Relaxed structures from a DFT study of a Si vacancy near the interface of SiO2 on the polar faces of 4H-SiC (model 4)

They can include metastable forms and reference structures, such as a clean host or a free molecule. Learned potentials proposed many of the starting structures, and made any amorphous part.

A periodic cell (C184H16O124Si235, charge -4), relaxed in HSE06:
559
Lattice="10.6704 11.089 0 -11.524 11.089 0 -0.2095 -0.4619 25.8273" pbc="T T T"
C -1.132 9.149 0.456
C -1.312 20.304 0.57
C 0.754 3.323 0.734
C -2.222 4.111 0.673
C 2.284 8.432 0.679
C -3.962 9.975 0.709
C 7.182 9.96 0.689
C 4.168 10.645 0.735
C -9.887 11.478 0.742
C 1.244 11.635 0.681
C -1.794 12.206 0.74
C 9.308 12.21 0.745
C -4.824 13.006 0.714
C 6.283 12.999 0.711
C 0.311 14.437 0.727
C -2.65 15.213 0.666
C 2.929 5.491 0.806
C -0.056 6.28 0.776
C -3.08 6.992 0.844
C 5.117 7.734 0.848
C -6.932 10.657 0.771
C -5.613 15.805 0.834
C 5.493 15.793 0.845
C 2.516 16.611 0.811
C -0.467 17.38 0.792
C -3.459 18.116 0.821
C 1.752 19.645 0.786
C -6.036 7.727 0.86
C -7.759 13.642 0.864
C 3.368 13.662 0.876
Si -2.141 10.411 1.226
Si 5.852 11.219 1.246
Si 1.682 6.855 1.279
Si -1.326 7.577 1.281
Si 8.91 10.46 1.273
Si -5.215 11.235 1.278
Si -0.044 12.64 1.342
Si -3.061 13.441 1.308
Si 8.014 13.459 1.315
Si -0.928 15.656 1.349
Si 1.256 17.867 1.33
Si -1.75 18.608 1.331
Si 0.375 20.83 1.33
Si 0.342 1.613 1.366
Si 2.476 3.81 1.376
Si -0.507 4.594 1.353
Si -3.482 5.297 1.407
Si 4.618 6.023 1.363
Si -4.319 8.237 1.399
Si 6.777 8.235 1.395
Si -8.18 11.92 1.402
Si 2.852 11.891 1.359
Si 2.042 14.872 1.365
Si -3.905 16.391 1.392
Si 4.217 17.081 1.388
Si 3.774 8.935 1.496
Si -7.256 8.961 1.539
Si -6.084 14.146 1.539
Si 5.01 14.137 1.544
C 1.661 6.799 3.221
C -1.339 7.529 3.225
C -2.193 10.456 3.188
C 8.91 10.459 3.199
C -5.182 11.216 3.218
C 5.918 11.211 3.199
C -3.058 13.437 3.227
C 8.04 13.436 3.231
C 1.236 17.876 3.244
C -1.758 18.614 3.24
C 0.365 20.811 3.235
C 0.36 1.597 3.255
C 2.486 3.808 3.278
C -0.498 4.558 3.252
C -3.477 5.288 3.296
C 4.65 6.017 3.276
C -4.327 8.256 3.29
C 6.778 8.254 3.284
C 3.794 8.979 3.35
C -8.174 11.93 3.291
C 2.921 11.93 3.277
C -0.068 12.688 3.252
C 2.058 14.896 3.275
C -0.925 15.648 3.252
C -3.903 16.382 3.283
C 4.227 17.101 3.291
C -7.291 8.982 3.374
C 0.792 9.729 3.41
C -6.051 14.148 3.374
C 5.049 14.146 3.38
Si -0.051 6.32 3.824
Si -0.863 9.255 3.82
Si -3.874 9.986 3.846
Si 7.189 9.985 3.846
Si 1.199 11.396 3.842
Si -1.762 12.171 3.823
Si 9.317 12.193 3.846
Si 0.778 3.334 3.873
Si -2.192 4.064 3.879
Si 2.914 5.565 3.852
Si -3.017 7.034 3.87
Si -6.004 7.738 3.923
Si 5.061 7.753 3.899
Si 2.027 8.54 3.86
Si -6.865 10.724 3.905
Si 4.201 10.715 3.87
Si -9.886 11.451 3.875
Si -4.74 12.92 3.889
Si 6.344 12.911 3.885
Si 3.319 13.635 3.907
Si -7.77 13.665 3.918
Si 0.35 14.389 3.867
Si -2.621 15.143 3.874
Si -5.609 15.894 3.913
Si 5.5 15.879 3.924
Si 2.504 16.615 3.871
Si -0.481 17.372 3.853
Si -3.468 18.113 3.877
Si 1.649 19.582 3.894
Si -1.345 20.327 3.858
C -0.058 6.285 5.746
C -1.774 12.188 5.749
C 0.784 3.32 5.766
C -2.192 4.054 5.776
C 2.931 5.54 5.759
C -3.047 7.018 5.777
C -6.025 7.751 5.803
C 5.075 7.751 5.792
C 2.089 8.483 5.798
C -0.941 9.235 5.778
C -3.902 9.982 5.763
C 7.199 9.983 5.756
C -6.876 10.721 5.792
C 4.221 10.719 5.778
C -9.881 11.452 5.769
C 1.224 11.478 5.791
C 9.323 12.191 5.753
C -4.744 12.923 5.787
C 6.352 12.921 5.785
C -7.749 13.662 5.798
C 3.347 13.666 5.798
C 0.358 14.412 5.769
C -2.618 15.142 5.772
C -5.599 15.887 5.795
C 5.498 15.886 5.804
C 2.502 16.629 5.767
C -0.485 17.372 5.754
C -3.467 18.106 5.774
C 1.643 19.589 5.78
C -1.342 20.331 5.756
Si 2.064 2.097 6.393
Si -0.917 2.825 6.395
Si 4.206 4.311 6.384
Si 1.218 5.057 6.365
Si -1.758 5.79 6.378
Si -4.744 6.521 6.41
Si 3.354 7.268 6.392
Si 0.365 8.021 6.369
Si -2.617 8.749 6.39
Si 8.471 8.749 6.38
Si -5.592 9.485 6.405
Si 5.489 9.485 6.395
Si -8.589 10.228 6.393
Si 2.495 10.224 6.376
Si -0.482 10.956 6.367
Si 10.604 10.967 6.383
Si -3.46 11.692 6.399
Si 7.624 11.696 6.401
Si -6.45 12.439 6.412
Si 4.636 12.432 6.404
Si 1.637 13.177 6.4
Si -1.339 13.901 6.389
Si -4.318 14.65 6.405
Si 6.778 14.648 6.407
Si 3.783 15.388 6.39
Si 0.792 16.128 6.374
Si -2.191 16.867 6.382
Si -5.18 17.614 6.402
Si 2.932 18.349 6.393
Si -0.065 19.094 6.386
C -0.06 -0.116 8.283
C 2.072 2.102 8.285
C -0.913 2.82 8.308
C -3.889 3.561 8.314
C 1.223 5.045 8.264
C -1.768 5.78 8.283
C -4.762 6.52 8.303
C 6.339 6.52 8.296
C -7.74 7.263 8.286
C 3.366 7.256 8.293
C 0.363 8.007 8.287
C -2.633 8.744 8.298
C 8.473 8.747 8.283
C -5.6 9.485 8.315
C 5.5 9.485 8.309
C -8.588 10.229 8.29
C 2.513 10.229 8.29
C -0.487 10.973 8.285
C -3.47 11.696 8.31
C 7.627 11.697 8.308
C -6.449 12.433 8.313
C 4.647 12.434 8.312
C 1.647 13.201 8.299
C -1.339 13.909 8.307
C -4.315 14.65 8.312
C -7.306 15.388 8.273
C 3.791 15.39 8.279
C 0.795 16.136 8.268
C -2.194 16.868 8.282
C -0.064 19.098 8.286
Si -1.346 1.097 8.933
Si 0.792 3.337 8.908
Si -2.18 4.062 8.927
Si -5.181 4.79 8.906
Si 2.936 5.527 8.873
Si -0.056 6.275 8.875
Si -3.055 7.015 8.889
Si -6.036 7.761 8.915
Si 5.06 7.76 8.913
Si -9.016 8.498 8.887
Si 2.082 8.499 8.879
Si -0.918 9.252 8.882
Si -3.889 9.977 8.935
Si 7.204 9.978 8.929
Si -6.882 10.709 8.933
Si 4.21 10.708 8.929
Si -9.869 11.471 8.886
Si 1.229 11.47 8.879
Si -1.767 12.18 8.93
Si -4.742 12.928 8.934
Si 6.349 12.929 8.935
Si -7.736 13.671 8.888
Si 3.359 13.67 8.893
Si 0.366 14.422 8.912
Si -2.605 15.145 8.926
Si -5.607 15.879 8.902
Si 2.507 16.614 8.874
Si -0.484 17.357 8.878
Si -3.482 18.103 8.883
Si -1.346 20.341 8.887
C 2.939 5.51 10.747
C 2.513 16.601 10.747
C -1.35 1.092 10.848
C 0.793 3.341 10.813
C -2.173 4.064 10.841
C -5.185 4.784 10.798
C -0.05 6.268 10.757
C -3.06 7.011 10.765
C -6.04 7.764 10.817
C 5.059 7.765 10.817
C -9.015 8.495 10.77
C 2.083 8.495 10.77
C -0.912 9.257 10.774
C -3.889 9.982 10.846
C 7.21 9.981 10.841
C -6.884 10.704 10.848
C 4.215 10.704 10.849
C -9.861 11.483 10.761
C 1.237 11.483 10.763
C -1.777 12.181 10.849
C -4.743 12.932 10.84
C 6.355 12.932 10.842
C -7.731 13.664 10.764
C 3.368 13.664 10.77
C 0.364 14.432 10.818
C -2.601 15.153 10.839
C -5.613 15.874 10.793
C -0.478 17.359 10.757
C -3.487 18.103 10.759
C -1.339 20.347 10.772
Si 1.668 6.75 11.341
Si -1.334 7.514 11.318
Si -10.286 9.756 11.347
Si 0.811 9.757 11.347
Si 1.241 17.837 11.343
Si -1.763 18.602 11.316
Si 0.368 1.608 11.402
Si 2.525 3.787 11.405
Si -3.483 5.288 11.411
Si -6.471 6.025 11.387
Si 4.625 6.027 11.385
Si -4.319 8.252 11.425
Si 6.775 8.253 11.423
Si -8.156 11.97 11.425
Si 2.94 11.968 11.427
Si -0.058 12.695 11.403
Si -6.053 14.148 11.436
Si 5.044 14.147 11.44
Si 2.098 14.874 11.407
Si -3.911 16.377 11.405
Si -2.612 2.347 11.485
Si -0.468 4.585 11.486
Si -7.336 8.975 11.475
Si 3.76 8.976 11.474
Si -2.181 10.446 11.511
Si 8.914 10.447 11.51
Si -5.17 11.209 11.476
Si 5.925 11.209 11.476
Si -3.038 13.434 11.483
Si -0.897 15.672 11.487
C -1.34 7.51 13.137
C -1.768 18.601 13.134
C 1.707 6.694 13.186
C -10.244 9.806 13.19
C 0.854 9.807 13.194
C 1.279 17.783 13.186
C 0.354 1.613 13.262
C 2.645 3.661 13.309
C -3.521 5.275 13.299
C -6.491 6.029 13.261
C 4.606 6.03 13.259
C -4.313 8.244 13.32
C 6.783 8.246 13.317
C -8.117 12.128 13.345
C -0.074 12.703 13.264
C 2.218 14.751 13.312
C -3.95 16.365 13.291
C -2.627 2.362 13.413
C -5.173 11.212 13.38
C 5.927 11.213 13.381
C 2.981 12.128 13.35
C -3.056 13.45 13.41
C -6.214 14.1 13.357
C 4.884 14.1 13.36
C -0.436 4.612 13.496
C -7.361 8.975 13.454
C 3.737 8.976 13.456
C -2.173 10.412 13.547
C 8.925 10.413 13.543
C -0.866 15.702 13.496
Si -2.988 7.016 13.814
C -7.742 13.665 13.77
C 3.356 13.665 13.774
Si -3.419 18.105 13.807
Si 0.869 3.285 13.949
Si -5.276 4.774 13.883
Si 2.939 5.459 13.862
Si 0.011 6.482 13.919
Si -6.004 7.707 13.918
Si 5.091 7.708 13.918
Si 1.906 8.426 13.912
Si -0.739 9.105 13.926
Si -9.85 11.513 13.853
Si 1.246 11.514 13.859
Si 0.44 14.374 13.95
Si -5.704 15.864 13.879
Si 2.513 16.547 13.863
Si -0.418 17.57 13.918
Si 1.479 19.515 13.91
Si -1.167 20.195 13.923
Si -1.311 1.108 13.991
Si -2.22 4.119 14.016
Si -6.907 10.757 13.962
Si 4.192 10.757 13.966
Si -1.739 12.197 13.992
Si -4.789 12.952 14
Si 6.309 12.954 14.003
Si -2.652 15.206 14.01
Si -3.959 9.938 14.059
Si 7.139 9.938 14.057
H -7.76 13.679 14.862
H 3.337 13.681 14.865
C 0.391 8.013 15.133
C -0.038 19.104 15.131
O -2.647 6.983 15.427
O -3.082 18.071 15.42
O -5.44 4.897 15.513
O 2.821 5.427 15.495
O -5.727 7.499 15.534
O 5.368 7.498 15.535
O -10.021 11.534 15.502
O 1.071 11.542 15.509
O -5.863 15.986 15.509
O 2.391 16.523 15.497
O -1.033 1.209 15.625
O 0.892 3.016 15.593
O -2.464 4.364 15.645
O -6.859 10.672 15.606
O 4.25 10.67 15.611
O -1.466 12.304 15.625
O -4.597 13.007 15.632
O 6.501 13.022 15.634
O 0.459 14.111 15.595
O -2.906 15.447 15.637
O -4.351 9.858 15.686
O 6.758 9.857 15.686
Si 0.477 1.537 16.157
H 0.392 8.07 16.214
Si 0.042 12.633 16.163
H -0.035 19.162 16.211
Si -2.625 5.756 16.489
Si -5.485 6.203 16.489
Si 5.606 6.2 16.488
Si -3.063 16.841 16.476
Si -5.666 10.209 16.608
Si 5.446 10.212 16.611
Si 2.897 5.479 17.105
Si 2.474 16.585 17.104
Si -4.801 12.93 17.229
Si 6.298 12.942 17.231
O -4.051 6.026 17.275
O -4.48 17.113 17.273
O -1.318 5.761 17.427
O -1.742 16.847 17.394
O 1.438 6.053 17.521
O -6.791 6.27 17.452
O 4.302 6.256 17.452
O 1.017 17.183 17.519
O -5.288 11.443 17.564
O 5.831 11.449 17.561
O -5.997 13.95 17.567
O 5.094 13.951 17.576
O 0.581 1.455 17.744
O -6.257 9.201 17.753
O 4.87 9.208 17.767
O 0.131 12.565 17.751
O 3.21 4.095 17.879
O 2.782 15.206 17.889
Si -0.012 6.232 18.248
O -3.517 13.101 18.21
O 7.586 13.12 18.209
Si -0.447 17.308 18.227
O -0.282 7.812 18.49
O -0.766 18.868 18.548
Si -7.046 14.517 18.648
Si 4.051 14.53 18.658
O -0.582 10.395 19.111
O -1.014 21.482 19.122
Si 0.251 0.884 19.214
Si -0.186 11.973 19.219
Si -6.516 9.609 19.319
Si 4.577 9.639 19.323
O -7.576 10.82 19.495
O 3.515 10.852 19.451
O -7.761 13.361 19.467
O 3.321 13.391 19.482
O -0.385 16.347 19.544
O 0.038 5.329 19.602
Si 0 8.965 19.595
Si -0.446 20.049 19.607
O -9.516 9.009 19.748
O -6.123 15.4 19.662
O 4.983 15.41 19.668
O -0.974 1.787 19.784
O 1.594 9.049 19.779
O -1.423 12.854 19.8
Si -3.043 13.039 19.78
Si 8.074 13.062 19.774
O -5.121 9.951 19.99
O 5.954 10.02 20.02
O -9.926 12.036 20.107
O 1.164 12.055 20.102
O 2.251 6.517 20.223
O -7.083 8.352 20.173
O 4.026 8.39 20.187
Si -8.307 12.066 20.209
Si 2.781 12.077 20.201
O 1.809 17.559 20.221
O -3.181 3.372 20.38
O -3.617 14.451 20.374
Si -8.579 8.018 20.621
Si 2.529 8.056 20.657
O -3.604 11.834 20.712
O 7.553 11.842 20.712
Si 1.089 5.536 20.812
Si 0.643 16.553 20.764
O -2.819 9.287 20.934
O 8.25 9.26 20.913
Si -5.086 14.985 20.857
Si 6.017 14.99 20.867
O -0.534 8.444 21.012
Si -4.03 10.315 21.094
Si 7.077 10.344 21.095
O -0.959 19.587 21.065
O 1.809 4.209 21.406
O 1.348 15.251 21.406
O -5.738 13.711 21.591
O 5.368 13.703 21.584
O -2.535 6.764 21.722
O -2.938 17.842 21.737
Si -1.919 8.268 21.818
O -7.878 12.2 21.768
O 3.23 12.191 21.755
O -4.964 16.25 21.845
Si -2.372 19.354 21.801
O -4.538 5.154 21.866
O -0.051 17.293 22.018
O 0.454 6.251 22.097
O -8.965 8.21 22.192
O 2.19 8.237 22.227
Si -6.957 13.283 22.542
Si 4.144 13.272 22.533
O -4.578 10.044 22.591
O 6.612 10.087 22.617
Si -3.596 6.122 22.767
Si -4.035 17.205 22.761
Si 2.429 4.405 22.917
O -7.753 14.624 22.943
O 3.349 14.626 22.916
Si 1.985 15.451 22.912
Si 0.948 18.117 23.029
Si 1.443 7.1 23.149
O 2.638 5.962 23.331
O 2.159 17.04 23.282
O -4.476 7.376 23.386
O 6.643 7.399 23.354
O -1.874 8.586 23.379
O -2.315 19.676 23.394
Si -4.866 8.942 23.761
Si 6.248 8.966 23.754
O -2.866 5.167 23.889
O 4.665 9.11 23.924
O -6.32 12.664 23.895
O 4.777 12.672 23.892
O -3.31 16.264 23.894
O -6.486 9.025 23.952
O 0.986 1.431 24.143
O -0.993 3.24 24.12
O 1.449 3.916 24.068
O -0.067 10.097 24.089
O 2.492 10.684 24.143
O 0.535 12.523 24.051
O 7.213 13.648 24.077
O -3.88 13.651 24.071
O -1.407 14.374 24.108
O 1.03 15.014 24.096
O -0.442 21.156 24.099
O 0.32 7.51 24.207
O -8.562 10.739 24.176
O -0.102 18.567 24.168
Si -1.149 19.78 24.534
Si -2.456 3.737 24.614
Si -0.741 8.726 24.622
Si -2.872 14.823 24.607
Si 0.461 2.852 24.721
Si -10.053 11.1 24.721
Si 0.039 13.9 24.709
Si 1.01 11.097 24.756
Si -7.636 9.618 24.911
Si 3.424 9.582 24.876
Si -5.253 13.375 24.899
Si 5.835 13.379 24.902
O 2.588 8.164 25.096
O 7.068 9.429 25.072
O -4.143 9.492 25.083
O -8.657 8.329 25.238
O -5.786 14.926 25.255
O 5.322 14.935 25.263
H 2.758 5.049 25.544
H -0.269 5.814 25.508
H -1.979 11.755 25.468
H 9.107 11.764 25.474
H 2.34 16.156 25.549
H -0.676 16.896 25.526
H -3.311 6.55 25.582
H -6.302 7.274 25.595
H 4.815 7.294 25.586
H -7.899 13.198 25.6
H 3.205 13.186 25.611
H -3.716 17.651 25.559
